Calculated properties

amorphous InGaZnO4 (a-InGaZnO4), O atom (neighbours Ga at 1.98 Å (which has 5 O), In at 2.08 Å (4 O), In at 2.16 Å (6 O), In at 2.32 Å (7 O); 4.0 Å from the defect) at an O vacancy (charge +2; the missing O was bonded to 1 In, 2 Ga and 1 Zn; nearest metals Ga at 2.2 Å, Ga at 2.2 Å, In at 2.3 Å, Zn at 2.7 Å and In at 3.3 Å) | r2SCAN meta-GGA (remark: not checked against measurements; a learned potential made the glass; without the cell's charged background, about 0.2 eV higher per unit of positive charge; with the core hole its sign may differ) | ΔEB(O 1s, initial state) with respect to the pristine-film O average -0.02 eV | initial-state O 1s core-level shift (CLS) from the same atom's binding energy in the pristine structure 0.55 eV